Calculated properties

monoclinic AcP5 [P21/m] was studied in HSE06, where its calculated least direct gap equals 1.19 eV, its calculated band gap with spin-orbit coupling equals 0.47 eV and its calculated least direct gap with spin-orbit coupling equals 1.17 eV.

Within r²SCAN, tetragonal CuZnGa4 [I4/mcm] is found to have an electrons per atom (filled shells, Cu 3d) of 9.7, a band centre from the Fermi level (filled shells, Cu 3d) of -4.06 eV, an electrons per atom (filled shells, Zn 3d) of 9.9, a band centre from the Fermi level (filled shells, Zn 3d) of -7.96 eV, an electrons per atom (filled shells, Ga 4s) of 1.2 and a band centre from the Fermi level (filled shells, Ga 4s) of -5.99 eV.

Within r2SCAN+rVV10, hexagonal ScTe [P-6m2] is found to have a formation energy of -1.30 eV/atom.

orthorhombic YCuSnSe3 [Cmcm] was studied in r²SCAN, where its mean Bader charge (Y) equals 1.92 e, its mean Bader charge (Cu) equals 0.28 e, its mean Bader charge (Sn) equals 1.04 e and its mean Bader charge (Se) equals -1.08 e.